Simulation summary

According to PBEsol on r2SCAN geometries, the (1,2) SF on the (0001) plane of silicon carbide (space group P6<sub>3</sub>mc) (4H polytype, Zhdanov numbers counted towards the Si face) has a fault-induced potential step ΔV (electron potential energy), crossing towards the cation face of 0.060 eV.
At the HSE06 on r2SCAN geometries level, the deformation-type intrinsic stacking fault (I2) on (0001) in cadmium sulfide (space group P6<sub>3</sub>mc) (under 3% compressive strain along the plane's normal, counting the work against that constant stress) shows a fault-induced potential step ΔV (electron potential energy), crossing towards the cation face of -0.115 eV.